| Formula | Symmetry | System | Functional | Remark | Result | observed |
|---|---|---|---|---|---|---|
| LiSi6N4 | No. 9 | - | r²SCAN | - | ΔH_f -0.9 eV atom⁻¹ | - |
| Ca2PbF6 | I4/mmm | - | r2SCAN+rVV10 | - | magnetic moment per atom 0.0 μ_B/atom | - |
| ErY2CuO6 | P1 | - | HSE | 4f levels left out | theoretical E_g (direct) 2.50 eV | - |
| NbNF | P4/mmm | - | r2SCAN+rVV10 | - | ΔH_f -2.1 eV atom⁻¹ | - |
| ordered Hg0.5Cd0.5As2 | No. 7 | - | r2SCAN+rVV10 | - | ΔH_f 0.0 eV atom⁻¹ | - |
| Mg27Cd8SnTe36 | No. 115 | - | HSEsol | - | ΔH_f -0.9 eV atom⁻¹ | - |
| Sc3WRu4(111) surface | No. 229 | - | r²SCAN | - | surface energy 2.5 J/m^2 | - |
| scheelite-type PuGeO4 | - | - | r2SCAN+U | - | magnetic moment per atom 0.0 μ_B/atom | - |
| Sr3Sn2O7(100) surface | No. 63 | - | r²SCAN | - | surface energy 0.8 J/m^2 | - |
| Sc3HfC3 | No. 214 | - | DFT-LDA | the magnetic order is undecided | magnetic moment per atom 0.1 μ_B/atom | - |
| K2Ag3Au7 | Imm2 | - | r²SCAN | - | shear modulus 29 GPa; modulus of elasticity in tension 78 GPa | - |
| CsPt3In4 | No. 123 | - | r²SCAN | - | B_0 21 GPa | - |
| Cs2LaSb4O12F | No. 148 | - | r2SCAN+rVV10 | - | crystallographic density D_x 5.31 g/cm3; E_hull (compound itself excluded from the hull) 44 meV per atom; cohesive energy per atom 4.69 eV atom⁻¹ | - |
| Zr3Ta2Si3C | P63/mcm | (21-30) surface | r²SCAN | - | workfunction 4.5 eV | - |
| Nb2GaN | Cmcm | - | r²SCAN | - | magnetic moment per atom 0.0 μ_B/atom | - |
| Ti9O2N4(01-14) surface | No. 165 | - | r²SCAN | - | surface energy 2.3 J/m^2 | - |
| ScSbO4 | P2/c | (101) surface | r2SCAN+rVV10 | - | ionization energy 7.4 eV | - |
| YPtAu2 | Pmmn | (100) surface | r²SCAN | - | surface energy 1.1 J/m^2 | - |
| FeNi7N | No. 51 | - | r²SCAN | - | mean atomic volume 10 Å^3/atom | - |
| Tb2Fe2NiSi5(011) surface | No. 72 | - | r²SCAN | - | workfunction 4.1 eV | - |
| Li7Cd5GaGe3O16 | P1 | - | DD-r2SCANH with spin-orbit coupling | - | theoretical band gap 4.7 eV | - |
| PdIn7V7O28(SO4) | P1 | - | GGA-PBEsol | - | crystallographic density D_x 4.66 g/cm3; E_hull (compound itself excluded from the hull) 20 meV per atom | - |
| BiAuO2 | P2/c | - | r²SCAN | - | ΔH_f -0.8 eV atom⁻¹ | - |
| BaSrCaH4Br2(103) surface | No. 129 | - | r²SCAN | - | surface energy 0.3 J/m^2 | - |
| full-Heusler Ru2VSi | - | elements: metals | r²SCAN | - | E_form of the lowest-energy stoichiometric antisite pair 0.85 eV | - |
| Fe3Pd8(112) surface | No. 12 | - | r²SCAN | - | workfunction 4.7 eV | - |
| Cs2Ag7Cd8 | P-3 | - | r2SCAN+rVV10 | - | magnetic moment per atom 0.0 μ_B/atom | - |
| YZrRe4 | No. 186 | - | r²SCAN | - | crystallographic density D_x 14.26 g/cm3; E_hull (compound itself excluded from the hull) 13 meV per atom; cohesive energy per atom 6.97 eV atom⁻¹; total density of states (TDOS) at E_F 0.87 per eV per atom | - |
| Sc2S3 | Fddd | - | an optimally tuned hybrid | - | theoretical band gap 2.4 eV | band gap 2.8 eV |
| CsNb2AsS2 | P-6m2 | (0001) surface | r2SCAN+rVV10 | - | workfunction 2.0 eV | - |
| NaLi5Mo2Te3Se4 | No. 149 | - | r2SCAN+rVV10 | - | shear modulus 13 GPa; modulus of elasticity in tension 34 GPa | - |
| InGaZrSn4O13 | No. 12 | - | HSE | - | theoretical band gap 3.4 eV | - |